Q: What does r2SCAN+rVV10//rev-vdW-DF2 give for CF on CN/Ru(0001) at a precoverage of 3.9 CN/nm² (in-plane cell area 1.02 nm²) (remark: the same calculation in rev-vdW-DF2 missed its lab check on clean surfaces)?
A: The formation energy relative to CH₄(g), HF(g) and H₂(g) is 1.44 eV and the change in E_ads with respect to the pristine surface (positive = less strongly bound) is 0.32 eV.

Q: What does r2SCAN+rVV10//rev-vdW-DF2 give for CH₂ on the (111) face of rhodium precovered by N,N′-dimethylacetamidinate at 2.5 per nm² (1.57 nm² cell, Me-amd: N,N'-dimethylacetamidinate) (remark: the same calculation in rev-vdW-DF2 missed its lab check on clean surfaces; the slab's lower magnetic state isn't used)?
A: The ΔE_form (ref. CH₄(g) and H₂(g)) is 0.70 eV.

Task: estimate the DFT-HSE06 result for interstitial F in amorphous In-Ga-O with an In/Ga atomic ratio of 1/5 (site where it relaxes to a fluoride ion in charge state -1, F coordinated to two Ga atoms at 2.08 and 2.09 Å, EF at the CBM, relative to ½F₂) (remark: a learned potential made the glass; not checked against measurements; one site in one model; includes a lasting rearrangement of the glass).
Answer: E_form, charge state -1 -3.42 eV

Q: What does DFT-r2SCAN give for interstitial O near the interface of amorphous Al2O3 on β-Ga2O3(-201) (3.1 Å into the amorphous Al2O3 from interface 1, bonded to 2 Al + 1 O at charge +2, bonded to 3 Al at charge -2, Fermi level at the VBM of β-Ga2O3, against O2 molecules) (remark: one site in one model; not checked against measurements)?
A: The E_form(q = 0) is 1.29 eV and the E_form(q = -2) is 5.30 eV.

Q: What does RPBE//rev-vdW-DF2 give for CCHCHC adsorbed on Si-terminated hexagonal MoSi2(10-11) (remark: the same calculation in rev-vdW-DF2 missed its lab check)?
A: The ΔE_form (ref. CH₄(g) and H₂(g)) is 6.31 eV.

Task: estimate the DFT-HSE06 result for near-interface Ga vacancy in a pseudomorphic Al₀.₂₅Ga₀.₇₅N/GaN(0001) heterostructure (6.2 Å into GaN from interface 1, Ga-face (0001) GaN against Al₀.₂₅Ga₀.₇₅N, site bonded to 4 N, EF at the GaN VBM, μ_Ga from α-Ga) (remark: one site in one model; a broken-symmetry spin state; a hybrid's energy for a metal is a doubtful reference; not checked against measurements).
Answer: E_form(q = +1) 7.14 eV

Task: estimate the DFT-HSE06 result for near-interface O interstitial in the m-HfO₂(001)/a-SiO₂ stack (2.2 Å into the monoclinic HfO2 from interface 1, bonded to 2 Hf + 1 O at charge +2, bonded to 2 Hf + 1 Si at charge -2, Fermi level at the VBM of monoclinic HfO2, against O2 molecules) (remark: one site in one model; the defect moves or rebonds away from this site; not checked against measurements).
Answer: E_form(q = 0) 1.44 eV

Task: estimate the DFT-HSE06 result for interstitial silicon near the interface of SiO₂ on Si₃N₄ (2.3 Å into the amorphous Si3N4 from interface 1, bonded to 2 N at charge +2, bonded to 1 N + 3 Si at charge -2, Fermi level at the VBM of amorphous Si3N4, against Si) (remark: one site in one model; its rebonding leaves an atom further out short of a bond; not checked against measurements).
Answer: E_form(q = +1) 0.04 eV

Task: estimate the DFT-r2SCAN result for H interstitial close to the Ge(111)/GeO₂ interface (5.8 Å into the amorphous GeO2 from interface 1, bonded to 1 O at charge +1, bonded to 1 O at charge -1, Fermi level at the VBM of Ge, against H2 molecules) (remark: one site in one model; the H stays a proton, with its electrons on the stack's own atoms; not checked against measurements).
Answer: E_form(q = 0) 1.06 eV

Task: estimate the DFT-r2SCAN result for C interstitial near the nitrided SiO₂/4H-SiC interface on the polar faces (5.4 Å into the 4H-SiC from interface 2, the C face, (000-1), of 4H-SiC against nitrided SiO2, bonded to 1 C + 2 Si at charge +2, bonded to 4 Si at charge -2, Fermi level at the VBM of 4H-SiC, against graphite) (remark: one site in one model; the defect moves or rebonds away from this site; its depth differs with its charge; not checked against measurements).
Answer: E_form(q = -2) 11.23 eV

Task: estimate the DFT-HSE06 result for chlorine interstitial (Cl_i) in low-density amorphous InGaZnO₄, density 5.24 g/cc (site where it sits as a chloride ion in charge state -1, Cl bonded to Zn at 2.39 Å and In at 2.79 Å, EF at the CBM, relative to ½Cl₂) (remark: a learned potential made the glass; not checked against measurements; one site in one model).
Answer: E_form, charge state -1 -1.54 eV

Task: estimate the optB88-vdW//rev-vdW-DF2 result for atomic O adsorbed on Ru/Si-terminated CsCl-type RuSi(110) precovered with 14.4 Si per nm² (0.97 nm² cell) (remark: the same calculation in rev-vdW-DF2 missed its lab check on clean surfaces).
Answer: ΔE_form (ref. H₂O(g) and H₂(g)) -1.66 eV and change in E_ads with respect to the pristine surface (positive = less strongly bound) -1.34 eV

Q: What does RPBE//rev-vdW-DF2 give for atomic Al adsorbed on Al/Ir-terminated IrAl(110) precovered with 9.8 Al per nm² (1.02 nm² cell) (remark: the same calculation in rev-vdW-DF2 missed its lab check on clean surfaces; the search may have missed a lower arrangement of the layer)?
A: The formation energy with respect to Al(s) is -0.10 eV and the change in E_ads with respect to the pristine surface (positive = less strongly bound) is 0.57 eV.

Task: estimate the DFT-HSE06 result for Ga substituting for Si near the SiO₂/Al₀.₂₅Ga₀.₇₅N interfaces on both polar faces (2.0 Å into the amorphous SiO2 from interface 2, the N face, (000-1), of Al0.25Ga0.75N against SiO2, at a site bonded to 1 N + 3 O, Fermi level at the VBM of Al0.25Ga0.75N, against α-Ga and Si) (remark: one site in one model; a hybrid's energy for a metal is a doubtful reference; not checked against measurements).
Answer: E_form(q = 0) 4.22 eV and E_form(q = -1) 5.43 eV

Task: estimate the RPBE//rev-vdW-DF2 result for CH₃C(CH₂)NCCH₃ adsorbed on the Al/Cu-terminated (101) surface of θ-CuAl₂ (remark: the same calculation in rev-vdW-DF2 missed its lab check).
Answer: formation energy relative to CH₄(g), NH₃(g) and H₂(g) 6.79 eV

Task: estimate the DFT-HSE06 result for nitrogen substituting for oxygen near the interface of amorphous HfO₂ on amorphous InGaZn₄O₇ (5.5 Å into the amorphous HfO2 from interface 2, at a site bonded to 4 Hf, Fermi level at the VBM of amorphous InGaZn4O7, against N2 molecules and O2 molecules) (remark: one site in one model; not checked against measurements).
Answer: E_form(q = 0) 5.66 eV and E_form(q = -1) 7.24 eV

Q: What does DFT-HSE06 give for the O interstitial near the interfaces of a ZrO₂/SiO₂/Si(001) gate stack (0.6 Å into the Si from interface 1, the upper (001) face of Si against SiO2, bonded to 2 Si at charge 0, Fermi level at the VBM of Si, against O2 molecules) (remark: one site in one model; the defect moves or rebonds away from this site; not converged with the cell's size; not checked against measurements)?
A: The E_form(q = 0) is -4.45 eV.

Task: estimate the DFT-r2SCAN result for Zr on Al's site near the interface of amorphous ZrO2 on amorphous Al2O3 (5.0 Å into the amorphous Al2O3 from interface 1, at a site bonded to 5 O, Fermi level at the VBM of amorphous ZrO2, against hcp Zr and fcc Al) (remark: one site in one model; not checked against measurements).
Answer: E_form(q = +1) -3.65 eV

Q: What does optB88-vdW//rev-vdW-DF2 give for SiHI2 adsorbed on Si-terminated TaSi2(10-12) precovered with 7.9 Br per nm² (1.53 nm² cell) (remark: the same calculation in rev-vdW-DF2 missed its lab check on clean surfaces; the surface itself rearranges; the layer has a lower arrangement that the search missed; may include a further rebuilding of the surface)?
A: The formation energy relative to HI(g), SiH₄(g) and H₂(g) is -1.11 eV.

Task: estimate the RPBE//rev-vdW-DF2 result for CH₂CH₂OH adsorbed on Cl-precovered Ir(111) with 7.8 Cl atoms per nm² (in-plane cell area 1.03 nm²) (remark: the same calculation in rev-vdW-DF2 missed its lab check on clean surfaces; the layer rearranges into a higher form than its reference, and a lower one may exist; the search may have missed a lower arrangement of the layer).
Answer: formation energy relative to CH₄(g), H₂O(g) and H₂(g) 3.83 eV and change in E_ads with respect to the pristine surface (positive = less strongly bound) 1.42 eV

Q: What does rev-vdW-DF2 give for CH₃CCCCH₂ adsorbed on the mixed aluminum/rhodium-terminated (110) face of RhAl already covered with 4.9 AlCl species per square nanometer (in-plane cell area 1.01 nm²) (remark: this method missed its lab check on clean surfaces; an adsorbed state may be short-lived)?
A: The ΔE_form (ref. CH₄(g) and H₂(g)) is 6.68 eV and the change in E_ads with respect to the pristine surface (positive = less strongly bound) is 0.85 eV.

Task: estimate the HISS result for O_i in a-In-Ga-Zn-O (In:Ga:Zn = 3:1:1) (at a site where it sits at charge 0 as a peroxide ion, one O bonded to In at 2.26, 2.29 and 2.31 Å, the other O to In at 2.27 and 2.28 Å, EF at the CBM, referenced to ½O₂) (remark: a learned potential made the glass; not checked against measurements, and a related check on crystals missed; one site in one model; includes a lasting rearrangement of the glass).
Answer: E_form, charge state -2 -0.66 eV

Task: estimate the rev-vdW-DF2 result for Pt(PF3)2 adsorbed on Pt(111) (remark: this method missed its lab check; some starts fell apart, so it may be short-lived).
Answer: formation energy relative to Pt(s), HF(g), PH₃(g) and H₂(g) -5.29 eV

Q: What does r2SCAN+rVV10//rev-vdW-DF2 give for BH₂ on (CH₃)₃CN/Mo(321) at a precoverage of 3.0 (CH₃)₃CN/nm² (in-plane cell area 1.67 nm²) (remark: the same calculation in rev-vdW-DF2 missed its lab check on clean surfaces; the layer rearranges into a lower form than its reference; the search may have missed a lower arrangement of the layer)?
A: The ΔE_form (ref. BH₃(g) and H₂(g)) is -3.16 eV.